Calculated properties

ωB97M-V//r²SCAN+rVV10 predicts that the reaction CH3* + H* → CH4(g) (recombinative desorption) at two top atoms that face each other across a trough (In-CH3 and As-H) on otherwise adsorbate-free InAs(110) surface (1.57 nm² cell) (remark: r2SCAN+rVV10 missed its lab check on barriers) has a forward reaction barrier, Ea,fwd of 1.26 eV and an Eb,rev referenced to the adsorbed products of 2.26 eV.

ωB97M-V//r²SCAN+rVV10 predicts that the etch step *OH + *OH → *O + H2O(g) (H2O forming from OH and a neighbouring OH; once the site has reacted with 2 HBr) on bare monoclinic ZrO2(001) (1.07 nm² cell) (remark: not checked against measurements; a higher saddle may lie on the way; the initial surface may have a lower form; the saddle covers only a later part of the step; the surface is metastable, as it has a lower form) has an energy barrier from the start of the reaction path of 0.37 eV and an overall barrier including desorption (largest rise from any state to a later one) of 1.57 eV.

HSE06-D3(BJ)//r²SCAN+rVV10 with a ωB97M-V cluster correction gives the etch step (*O)3Si(OH) + HF(g) → (*O)2SiF(OH) + *OH (HF breaking the Si-O back bond, with a neighbouring group of the surface as the proton's relay) on hydroxylated α-quartz SiO2(10-10) with 7.6 vicinal silanols nm⁻² (1.31 nm² cell) (remark: r2SCAN+rVV10 missed its lab check on barriers) an activation barrier relative to the adsorbed reactants of 2.25 eV, a barrier height relative to the separated reactants of 1.63 eV and a backward barrier of 1.72 eV.

HSE06-D3(BJ)//r²SCAN+rVV10 gives the reaction GeH3SiH3(g) + H* → GeH3* + SiH4(g) (exchange with a surface group; the molecule's Ge atom gives one of its own H atoms to the leaving group, and takes the surface's) at a surface Ge atom next to Si on H-terminated Si(001)-(2×1) (2.36 nm² cell) (remark: not checked against measurements) an energy barrier relative to the adsorbed reactants of 1.60 eV, an ETS relative to the separated reactants of 1.07 eV, a reverse activation barrier Ea,r with respect to the adsorbed products of 1.89 eV and an overall energy barrier including desorption (largest rise from any state to a subsequent one) of 1.60 eV.

RPBE//r²SCAN+rVV10 predicts that the etch step *SbH2 + *SbH → *Sb + SbH3(g) (SbH3 forming from SbH2 and a neighbouring SbH; once the site has reacted with 3 HBr) on pristine GaSb(110) (1.58 nm² cell) (remark: not checked against measurements; the initial surface may have a lower form; the path doesn't form the gaseous product) has a kinetic barrier of 1.28 eV.

rev-vdW-DF2//r²SCAN+rVV10 predicts that the reaction C2H5* → H* + C2H4(g) (β-hydride elimination; the group's β H atom goes to a surface P atom that is bonded to its site) at two bonded surface atoms (Ga-C2H5 and bare P) on otherwise clean GaP(110) (1.25 nm² cell) (remark: not checked against measurements) has a forward reaction barrier, Ea,fwd of 1.16 eV, an Eb,rev referenced to the adsorbed products of 0.45 eV and an overall energy barrier including desorption (largest rise from any state to a later one) of 1.16 eV.

HSE06-D3(BJ)//r²SCAN+rVV10 with a CCSD(T) cluster correction gives the etch step (*Ge)GeH2F + H2O(g) → *GeH + GeH2F(OH)(g) (H2O breaking the last Ge-Ge back bond) on Ge(111) surface with each topmost Ge atom bonded to one H atom (1.25 nm² cell) (remark: r2SCAN+rVV10 missed its lab check on barriers) an activation barrier relative to the adsorbed reactants of 1.75 eV, a barrier height relative to the separated reactants of 1.48 eV, a reverse activation barrier with respect to the adsorbed final state of 1.40 eV and an overall energy barrier (largest increase from any state to a subsequent one, including desorption) of 1.75 eV.

RPBE//r²SCAN+rVV10 predicts that the reaction Cu(acac)2 → Cu(acac)* + acac* (dissociative adsorption) on bare Pt(111) (1.07 nm² cell) (remark: r2SCAN+rVV10 missed its lab check on barriers; a higher saddle may lie on the way; crowded by its periodic images; its electronic state is in doubt; the saddle covers only a later part of the step) has an activation barrier relative to the adsorbed state of 0.45 eV and a transition state energy with respect to the isolated reactants of 1.33 eV.

RPBE//r²SCAN+rVV10 gives the etch step (*N)2Si(OH)2 + H2O(g) + H2O(g) → (*N)Si(OH)3 + *NH + H2O(g) (H2O breaking the Si-N back bond, with a second H2O as the proton's relay; once the site has reacted with 1 H2O; the site also has a dative bond to *NH2) on NH2/NH-terminated β-Si3N4(0001) (6.0 NH2/nm², 6.0 NH/nm²) (1.50 nm² cell) (remark: r2SCAN+rVV10 missed its lab check on barriers; a higher saddle may lie on the way; a lower path may exist; includes the relief of any strain from the step before; other bonds change too) a ΔE‡ from an intermediate of 3.05 eV, a barrier height relative to the separated reactants of 2.09 eV and a reverse activation barrier with respect to the adsorbed final state of 3.54 eV.

HSE06-D3(BJ)//r²SCAN+rVV10 predicts that the reaction Ga(CH3)2* → GaCH3* + CH3* (decomposition of an adsorbed fragment; the group's CH3 moves to a surface In atom that is bonded to its site, and its Ga atom bonds to a surface P atom that is two bonds from its site) at two bonded surface atoms (In-CH3 and P-Ga(CH3)2) on otherwise clean InP(110) (1.47 nm² cell) (remark: r2SCAN+rVV10 missed its lab check on barriers) has a forward reaction barrier, Ea,fwd of 0.83 eV and a reverse activation barrier Ea(rev) of 0.46 eV.

r²SCAN+rVV10 gives the reaction H2(g) + CH3* → H* + CH4(g) (exchange with a surface group; the molecule's H atom bonds to the surface group's C atom, and the rest of the molecule stays on the surface) at a surface Al atom on otherwise adsorbate-free AlSb(110) surface (a neighbouring Sb bears H, 1.61 nm² cell) (remark: not checked against measurements) an activation barrier relative to the adsorbed state of 1.25 eV, a transition state energy with respect to the isolated reactants of 1.16 eV, an Eb,rev referenced to the adsorbed products of 1.27 eV and an overall energy barrier including desorption (largest rise from any state to a later one) of 1.25 eV.

HSE06-D3(BJ)//r²SCAN+rVV10 gives the ligand transfer F* + Zn(CH3)2 → CH3* + ZnF(CH3), which hands CH3 to a top Al atom (originally bonded to 2 O and 2 F) on amorphous Al2O3 (7.2 F nm⁻²) (1.11 nm² cell) (remark: r2SCAN+rVV10 missed its lab check on barriers; one patch of a glass that a learned potential made; the surface is metastable, as it has a lower form) an activation barrier relative to the adsorbed state of 0.51 eV, a TS energy relative to separated reactants of -0.12 eV and a reverse barrier height referenced to the adsorbed products of 0.94 eV.

rev-vdW-DF2//r²SCAN+rVV10 predicts that the etch step Cl2(g) → Cl (on a further Si) + Cl (on the site's own Si and its neighbour Si), with the surface's Si-Si and Si-Si parted (the first reaction of Cl2 near the Si-Si back bond of (*Si)(*SiH)2SiCl) on Si(110), with one H on each top Si atom (1.25 nm² cell) (remark: r2SCAN+rVV10 missed its lab check on barriers; a lower path may exist; another bond may react more easily) has an activation barrier relative to the adsorbed reactants of 0.54 eV, a barrier height relative to the separated reactants of 0.31 eV, a backward barrier of 0.89 eV and an effective activation energy Ea,eff (greatest rise from any state to any later state) of 0.54 eV.

r²SCAN+rVV10 gives the etch step *TaF + *F → TaF2(g) (the Ta is an adatom, and takes F from the terrace) on Ta(110) with 0.8×10¹⁴ F/cm² on its terrace (1.23 nm² cell) (remark: not checked against measurements; a higher saddle may lie on the way) a ΔE‡ of 0.71 eV and a reverse barrier height referenced to the adsorbed products of 1.05 eV.

rev-vdW-DF2 on r²SCAN+rVV10 geometries gives the reaction Si-Si + HCl → Si-Cl + H-Si of one molecule with one Si-Si bond in silicon-rich hydrogenated amorphous silicon nitride (SiN:H) with 13% H (modelled as Si52N56H16) (at the bond with the lowest transition state found) (remark: barely checked against measurements; the glass is a bond-switching model; probably about 0.2 eV too low, to judge by coupled cluster on molecules; the molecule may have easier ways to react; the attacked bond doesn't fully break; a higher saddle may lie on the way) an E_act with respect to the molecule's most favorable state next to the bond of 1.24 eV.

rev-vdW-DF2//r²SCAN+rVV10 gives the etch step *HfF + HF(g) → *HfF-F + H (on 1 O), where F is shared with Hf (HF splitting its H-F bond; once the site has reacted with 1 HF) on bare amorphous HfO2 (1.19 nm² cell) (remark: not checked against measurements; one patch of a glass that a learned potential made) an activation barrier relative to the adsorbed state of 0.40 eV, a TS energy relative to separated reactants of -0.09 eV and a barrier height for the reverse reaction of 0.22 eV.

r²SCAN+rVV10 gives the etch step (*NH)2(*O)SiF + HF(g) + H2O(g) → (*NH)(*O)SiF2 + *NH2 + H2O(g) (HF breaking the Si-N back bond, with H2O as the proton's relay) on amorphous Si2N2O with NH2, OH and NH surface densities of 1.7, 3.4 and 3.4 nm⁻², respectively (at the Si that starts bonded to F at 1.59, O at 1.64, N at 1.69 and N at 1.71 Å, whose 1.71 Å bond breaks, 1.18 nm² cell) (remark: this method missed its lab check on barriers; a higher saddle may lie on the way; a proton is already shared or passed in the adsorbed state; its edge-sharing tetrahedra may be unusually reactive; one patch of a glass that a learned potential made; one site of one small amorphous model; the surface is metastable, as it has a lower form) an activation barrier relative to the adsorbed reactants of 1.21 eV.

rev-vdW-DF2//r²SCAN+rVV10 predicts that the etch step SOCl2(g) → Cl (on 1 Mg) + SOCl (on 2 Mg and 1 O), with the surface's Mg-O parted (SOCl2 breaking its S-Cl bond) on pristine MgO(100) (1.41 nm² cell) (remark: not checked against measurements; a lower path may exist) has an activation barrier relative to the adsorbed reactants of 0.70 eV, a barrier height relative to the separated reactants of 0.03 eV, a backward barrier of 1.19 eV and an effective activation energy Ea,eff (greatest rise from any state to any later state) of 0.70 eV.

rev-vdW-DF2 on r²SCAN+rVV10 geometries predicts that the reaction Si-O + NH3 → Si-NH2 + H-O of one molecule with one Si-O bond in glassy Hf2Si2O5N2 (at one 1.65 Å bond picked as typical, with the attacked Si bonded to 2 O and 2 N, and the leaving O to 1 Si and 2 Hf at angles of 85° and 133° to the bond) (remark: barely checked against measurements; a learned potential made the glass; other bonds change too; probably about 0.2 eV too low, to judge by coupled cluster on molecules; the search is unsure in glasses with a metal; the highest of 2 saddles; includes the molecule's move from another atom, where it may react more easily; a higher saddle may lie on the way) has an E_act with respect to the molecule's most favorable state next to the bond of 2.15 eV.

r²SCAN+rVV10 predicts that the reaction In(CH3)2* → InCH3* + CH3* (decomposition of an adsorbed fragment; the group's CH3 moves to a surface As atom that is bonded to its site, and its In atom bonds to a surface As atom that is two bonds from its site) at a threefold atom at the trench's edge and the dimer atom that it bears (Ga-CH3 and As-In(CH3)2) on otherwise clean GaAs(001)-β2(2×4) (2.55 nm² cell) (remark: this method missed its lab check on barriers; other bonds change too; the saddle covers only part of the step; the surface rearranged as it relaxed) has a forward reaction barrier, Ea,fwd of 2.26 eV.

HSE06-D3(BJ)//r²SCAN+rVV10 gives the reaction NH3(g) + H* → NH2* + H2(g) (exchange with a surface group; the molecule's H atom bonds to the surface group's H atom, and the rest of the molecule stays on the surface) at a surface In atom on H-covered InN(0001) (H on three top atoms in four, 1.30 nm² cell) (remark: not checked against measurements; a higher saddle may lie on the way; the barrier may be largely the molecule's release from another site; the saddle covers only a later part of the step; the saddle may be that of another motion) an activation barrier relative to the adsorbed state of 1.46 eV and a transition state energy with respect to the isolated reactants of -0.18 eV.

r²SCAN+rVV10 predicts that the reaction Si-N + HBr → Si-Br + H-N of one molecule with one Si-N bond in glassy Si4O5N2 (at the bond with the lowest transition state found) (remark: barely checked against measurements; a learned potential made the glass; probably about 0.2 eV too low, to judge by coupled cluster on molecules; the attacked bond doesn't fully break) has an E_act with respect to the molecule's most favorable state next to the bond of 0.22 eV.

HSE06-D3(BJ)//r²SCAN+rVV10 predicts that the ligand transfer F* + SnCl4 → Cl* + SnFCl3, which hands Cl to a top Hf atom (originally bonded to 6 F) on HfF4(100) facet (1.52 nm² cell) (remark: r2SCAN+rVV10 missed its lab check on barriers; a higher saddle may lie on the way) has an activation barrier relative to the adsorbed state of 0.46 eV, a TS energy relative to separated reactants of -0.25 eV, a reverse barrier height referenced to the adsorbed products of 0.06 eV and an overall barrier including desorption (largest rise from any state to a later one) of 1.29 eV.

rev-vdW-DF2//r²SCAN+rVV10 gives the reaction O-H* + InMe2(dmp) → O-InMe(dmp)* + CH4 (first ligand exchange; dmp = 3-dimethylaminopropyl) on hydroxylated rutile SnO2(110) (4.7 terminal OH nm⁻², 4.7 bridging OH nm⁻²) (1.29 nm² cell) (remark: r2SCAN+rVV10 missed its lab check on barriers; a barrierless path may exist; a higher saddle may lie on the way; other bonds change too; sensitive to the slab's thickness) an activation barrier relative to the adsorbed state of 0.31 eV, a transition state energy with respect to the isolated reactants of -0.20 eV, an Eb,rev referenced to the adsorbed products of 1.67 eV and an overall energy barrier including desorption (largest rise from any state to a later one) of 0.31 eV.

PBE0-D3(BJ) on r²SCAN+rVV10 geometries predicts that the reaction Zn-O + H2 → Zn-H + H-O of one molecule with one Zn-O bond in glassy InGaZnO4 (at one 1.99 Å bond picked for a low product, with the attacked Zn bonded to 4 O, and the leaving O to 1 Ga, 1 Zn and 1 In at angles of 100° and 116° to the bond) (remark: barely checked against measurements; a learned potential made the glass; other bonds change too; probably about 0.2 eV too low, to judge by coupled cluster on molecules; the search is unsure in glasses with a metal; reducing the cations instead may be far more favourable) has an E_act with respect to the molecule's most favorable state next to the bond of 0.45 eV.

r²SCAN+rVV10 predicts that the etch step Cl2(g) → 2 Cl (each on 3 Ni) (Cl2 breaking its Cl-Cl bond) on bare nickel (111) facet (0.83 nm² cell) (remark: not checked against measurements; no saddle was found) has an energy barrier from the start of the reaction path of 0.00 eV.

rev-vdW-DF2//r²SCAN+rVV10 gives the etch step *TiBr + *Br → TiBr2(g) (the Ti is an adatom, and takes Br from the terrace) on Ti(0001) with 0.8×10¹⁴ Br/cm² on its terrace (1.19 nm² cell) (remark: not checked against measurements; a higher saddle may lie on the way; a lower path may exist; its electronic state is in doubt; other bonds change too; r2SCAN+rVV10's magnetism here may be an artefact) a ΔE‡ of 0.18 eV and a reverse barrier height referenced to the adsorbed products of 0.11 eV.

RPBE//r²SCAN+rVV10 gives the etch step *SH + *SH → *S + H2S(g) (H2S forming from SH and a neighbouring SH; once the site has reacted with 2 HCl) on bare ZnS(110) (zinc-blende phase) (1.22 nm² cell) (remark: not checked against measurements; a higher saddle may lie on the way; a spin crossing wasn't calculated; the initial surface may have a lower form; the path doesn't form the gaseous product; the saddle covers only a later part of the step) a ΔE‡ of 1.41 eV.

rev-vdW-DF2 on r²SCAN+rVV10 geometries gives the reaction Ge-S + H2S → Ge-SH + H-S of one molecule with one Ge-S bond in glassy GeS2 (at the bond with the lowest transition state found) (remark: barely checked against measurements; a learned potential made the glass; probably about 0.2 eV too low, to judge by coupled cluster on molecules; the attacked bond doesn't fully break) an E_act with respect to the molecule's most favorable state next to the bond of 0.78 eV.

HSE06-D3(BJ)//r²SCAN+rVV10 predicts that the reaction SiH3* → SiH2* + H* (further dissociation; following SiH3(NiPr2) → SiH3* + NiPr2*; the grafted Si is bonded to one O of the surface) on clean wurtzite ZnO(10-10) surface (1.34 nm² cell) (remark: not checked against measurements) has a forward reaction barrier, Ea,fwd of 0.09 eV and a reverse activation barrier Ea(rev) of 0.63 eV.

HSE06-D3(BJ)//r²SCAN+rVV10 predicts that the reaction Si2H6(g) → SiH3* + SiH3* (dissociative adsorption; SiH3 goes to the N atom and SiH3 to the Al atom) at two bonded surface atoms (bare Al and bare N) on clean AlN(10-10) surface (1.23 nm² cell) (remark: r2SCAN+rVV10 missed its lab check on barriers; a higher saddle may lie on the way; other bonds change too) has an energy barrier from the path's initial state of 0.09 eV, an ETS relative to the separated reactants of -2.38 eV and a reverse activation barrier Ea,r of 0.71 eV.

r²SCAN+rVV10 predicts that the reaction PH3(g) → PH2* + H* (dissociative adsorption; PH2 goes to the In atom and H to the Sb atom) at two bonded surface atoms (bare In and bare Sb) on clean InSb(110) surface (1.80 nm² cell) (remark: this method missed its lab check on barriers) has an activation barrier relative to the adsorbed state of 1.49 eV, a transition state energy with respect to the isolated reactants of 0.83 eV and a reverse activation barrier Ea(rev) of 1.05 eV.